First-principles data

According to EAM (force field), cubic Co₃Zr (Pm3̄m, no. 221) has a K_0 of 170 GPa.
According to revPBE0, monoclinic CdMg₂Se₃ (C2/m, no. 12) has a theoretical E_g^dir of 2.433 eV.
At the MVS level, monoclinic Ni₂FeTe₄ (C2/m, no. 12) (+1% biaxial strain in the (100) plane) shows a net magnetic moment μ of 0.27 μB/atom.
At the r²SCAN-L level, A15 SnNb₃ (Pm3̄n, no. 223) (-3% biaxial strain in the (110) plane) (remark: doubtful: the cells may differ in a second way, such as a distortion that only some of them made, so their differences needn't come from the stated change) shows a DOS near E_F (about ±0.2 eV) of 1.160 states/eV per atom.
At the SevenNet-0 (machine-learned potential) level, Ag3SO4F (P-43m) (-2.4% biaxial strain in the (001) plane) shows a volume per atom of 14.7 A^3/atom.
According to r2SCAN meta-GGA, BaYPt4 (F-43m) (remark: without LO-TO splitting) has a highest optical phonon frequency at Γ of 196 cm^-1.
According to DFT (PBEsol), orthorhombic HfLiNO (Pmmn, no. 59) has a volume per atom of 10.5 A^3/atom.
At the PET-OMat-S (machine-learned potential) level, trigonal CuNaBrI (P3m1, no. 156) shows a formation energy per atom of -0.89 eV per atom.